Calculated properties

monoclinic Ru2La2Si2C in C2/m | DFT-r2SCAN | modulus of elasticity in shear 52 GPa | Young's modulus 135 GPa
tetragonal Bi2Pb2Ba in I4/mmm | r²SCAN+rVV10 | modulus of elasticity in shear 13 GPa | Young's modulus 34 GPa
rhombohedral AlFe3Mg2 in R-3m | DFT-r2SCAN | modulus of elasticity in shear 53 GPa | Young's modulus 133 GPa
monoclinic AgIrNd2 in P21/m | DFT-r2SCAN | modulus of elasticity in shear 21 GPa | Young's modulus 58 GPa